DFT results

Compound, Symmetry, System, Theory, Remark, Result, experiment
C38-type MnAlGe, -, -, vdW-DF-cx, -, magnetic moment 0.69 μB/atom, "saturation moment per atom = 0.567 μB (Cu2Sb type, spontaneous moment)"
InS, No. 58, -1% (100) biaxial strain, optB88-vdW, -, strain energy E_s 0.881 meV/atom; half-trace of the in-plane stress tensor (compression negative) -0.578 GPa, -
MgCd3Ge8, R-3m, -, mBEEF, doubtful: it includes the strain energy of another functional's geometry, ΔH_mix relative to MgGe₂ (R-3m) and CdGe₂ (R-3m) 10.80 meV/atom, -
MgYSn2, P4/mmm, -, rMS-RPBEl, -, density of states within about 0.2 eV of the Fermi energy 0.462 states/eV per atom; mean Fermi speed 7.144 10⁵ m/s, -